Calculated properties

[DFT-r2SCAN] Rb2BaThS4 (space group P2/m): avg. 1NN shell distance (S site) = 2.841 Å
[DFT-r2SCAN] barium trisulfide (space group C2/m): avg. 1NN shell distance (S site) = 2.417 Å
[DFT-HSE06] BaSiS3 (space group C2/m): avg. 1NN shell distance (S site) = 2.118 Å
[DFT-r2SCAN] BaSrSc2S6 (space group Cm): avg. 1NN shell distance (S site) = 2.704 Å
[DFT-r2SCAN] Na2TiCrS4 (space group P2/m): avg. 1NN shell distance (S site) = 2.590 Å
[DFT-r2SCAN] Mg3Zn3GeS8 (space group C2/m): avg. 1NN shell distance (S site) = 2.541 Å
[DFT-r2SCAN] BeCdHgS3 (space group Cm): avg. 1NN shell distance (S site) = 2.283 Å
[DFT-r2SCAN] Ba2Bi2O2S3 (space group C2/m): avg. 1NN shell distance (S site) = 3.098 Å
[r²SCAN+D3(BJ)] ZrMo2S8 (space group C2/m): avg. 1NN shell distance (S site) = 2.219 Å
[DFT-r2SCAN] MgV2S4 (space group C2/m) (remark: doubtful: a missing or small moment may come from starting with too little spin, or none): avg. 1NN shell distance (S site) = 2.458 Å
[DFT-r2SCAN] Ba3SrGe2S8 (space group Pm): avg. 1NN shell distance (S site) = 2.211 Å
[DFT-HSE06] HInS2 (space group R3m) (remark: doubtful: two programs disagree under PBEsol): avg. 1NN shell distance (S site) = 1.878 Å